Compound; Space group; Theory; Remark; Energy of mixing from HfPt and VPt in the P4/nmm structure [meV/atom]
HfVPt2 intermetallic; Imma, no. 74; LDA; doubtful: it includes the strain energy of another functional's geometry; 50.82